Relaxed structures from a DFT study of these cases:
- a 2-atom In cluster on monolayer 1T-PtSe2
- a single In adatom on monolayer 1T-PtSe2
- a 3-atom In cluster on monolayer 1T-PtSe2
- a 4-atom In cluster on monolayer 1T-PtSe2
- a 5-atom In cluster on monolayer 1T-PtSe2
- a 6-atom In cluster on monolayer 1T-PtSe2

They can include metastable forms and reference structures, such as a clean host or a free molecule. Learned potentials proposed many of the starting structures, and made any amorphous part.

A slab (In6Pt16Se32, net moment 0.9 μB), relaxed in rev-vdW-DF2:
54
Lattice="14.8747 0 0 7.4374 12.8819 0 0 0 21.3984" pbc="T T F"
Se 11.156 2.146 2.042
Se 3.72 2.16 2.021
Se 7.444 2.16 2.026
Se 14.879 2.152 2.039
Se 5.555 5.38 1.966
Se 9.288 5.355 2.025
Se 13.031 5.363 2.024
Se 16.747 5.369 1.999
Se 14.967 8.536 1.976
Se 7.427 8.579 2.019
Se 11.136 8.618 2.043
Se 18.595 8.577 2
Se 12.981 11.811 2.045
Se 16.745 11.797 2.027
Se 20.449 11.803 2.038
Se 9.301 11.806 2.069
Pt 7.449 0.002 3.346
Pt 5.583 3.249 3.338
Pt 3.723 6.439 3.334
Pt 7.415 6.423 3.337
Pt 11.16 6.43 3.344
Pt 13.033 9.651 3.313
Pt 3.707 0.023 3.388
Pt 14.857 0.01 3.376
Pt 9.297 3.221 3.37
Pt 13.018 3.225 3.366
Pt 16.742 3.247 3.353
Pt 14.907 6.427 3.35
Pt 16.762 9.641 3.353
Pt 20.433 9.64 3.352
Pt 9.27 9.66 3.388
Pt 18.59 12.877 3.367
Se 13.011 7.525 4.647
Se 14.863 10.733 4.649
Se 1.839 1.088 4.694
Se 5.597 1.086 4.685
Se 9.299 1.072 4.695
Se 12.993 1.086 4.703
Se 3.728 4.308 4.674
Se 7.428 4.3 4.687
Se 11.159 4.293 4.693
Se 14.88 4.3 4.694
Se 5.57 7.499 4.675
Se 9.297 7.492 4.683
Se 16.758 7.501 4.686
Se 7.415 10.745 4.693
Se 18.592 10.727 4.696
Se 11.13 10.751 4.832
In 11.8 8.64 7.118
In 8.867 10.35 7.15
In 13.297 11.237 7.12
In 2.909 0.032 7.151
In 5.71 1.407 7.587
In 9.085 7.238 7.586

A slab (In6Pt16Se32), relaxed in PBEsol:
54
Lattice="14.8016 0 0 7.4008 12.8186 0 0 0 21.2933" pbc="T T F"
Se 3.713 2.139 2.046
Se 11.107 2.161 2.035
Se 14.803 2.168 2.011
Se 7.412 8.528 2.03
Se 18.473 8.521 2.038
Se 14.786 8.581 2.008
Se 9.286 11.744 2.011
Se 16.625 11.717 2.021
Se 20.317 11.729 1.974
Se 7.407 2.131 2.057
Se 5.549 5.346 2.068
Se 9.258 5.349 2.057
Se 12.966 5.375 2.066
Se 16.634 5.385 2.061
Se 11.111 8.546 2.066
Se 12.969 11.713 2.051
Pt 3.711 0.006 3.34
Pt 14.789 0 3.25
Pt 1.865 3.199 3.332
Pt 12.95 3.222 3.338
Pt 5.549 9.594 3.306
Pt 9.251 9.612 3.342
Pt 16.63 9.594 3.335
Pt 18.493 12.813 3.298
Pt 5.559 3.205 3.354
Pt 9.259 3.215 3.353
Pt 7.408 6.411 3.354
Pt 11.105 6.415 3.366
Pt 18.499 6.41 3.37
Pt 14.799 6.455 3.358
Pt 12.96 9.601 3.374
Pt 14.799 12.805 3.351
Se 9.27 1.046 4.632
Se 12.969 1.048 4.591
Se 5.551 1.064 4.639
Se 3.697 4.262 4.644
Se 11.108 4.273 4.649
Se 7.388 10.726 4.585
Se 18.509 10.676 4.624
Se 1.796 1.03 4.65
Se 14.819 4.219 4.673
Se 7.407 4.276 4.652
Se 5.561 7.49 4.652
Se 9.252 7.488 4.652
Se 12.954 7.483 4.67
Se 16.647 7.488 4.66
Se 11.063 10.708 4.669
Se 14.825 10.682 4.668
In 15.063 2.209 6.903
In 17.212 11.985 6.941
In 8.979 11.796 6.961
In 6.1 10.433 7.17
In 12.571 0.451 7.304
In 14.962 0.368 9.204

A slab (In6Pt16Se32), relaxed in rev-vdW-DF2:
54
Lattice="14.8747 0 0 7.4374 12.8819 0 0 0 21.3984" pbc="T T F"
Se 3.731 2.154 2.038
Se 7.437 2.152 2.046
Se 11.16 2.165 2.032
Se 14.877 2.174 2.013
Se 9.3 5.369 2.041
Se 13.025 5.399 2.038
Se 16.719 5.402 2.038
Se 7.441 8.574 2.023
Se 11.161 8.578 2.029
Se 14.87 8.617 1.965
Se 18.569 8.565 2.023
Se 9.325 11.808 2.004
Se 13.034 11.783 2.019
Se 16.715 11.784 2.008
Se 20.417 11.787 1.984
Se 5.579 5.364 2.057
Pt 14.869 0.004 3.295
Pt 5.574 9.638 3.337
Pt 13.024 9.644 3.35
Pt 16.712 9.643 3.341
Pt 18.582 12.874 3.338
Pt 3.731 0.004 3.356
Pt 1.872 3.218 3.358
Pt 5.583 3.22 3.387
Pt 9.303 3.233 3.375
Pt 13.014 3.24 3.358
Pt 7.445 6.442 3.37
Pt 11.16 6.445 3.373
Pt 18.59 6.44 3.38
Pt 14.87 6.486 3.356
Pt 9.304 9.658 3.353
Pt 14.873 12.871 3.361
Se 7.435 10.774 4.648
Se 1.819 1.042 4.715
Se 5.578 1.061 4.694
Se 9.306 1.059 4.685
Se 13.034 1.056 4.659
Se 3.711 4.288 4.704
Se 7.445 4.302 4.706
Se 11.164 4.299 4.7
Se 14.887 4.261 4.713
Se 5.586 7.516 4.701
Se 9.301 7.525 4.696
Se 13.021 7.528 4.696
Se 16.726 7.525 4.694
Se 11.141 10.748 4.696
Se 14.88 10.726 4.688
Se 18.592 10.722 4.684
In 15.174 2.275 7.033
In 9.085 11.834 7.09
In 17.218 12.034 7.075
In 6.128 10.434 7.285
In 12.639 0.447 7.424
In 15.078 0.397 9.385
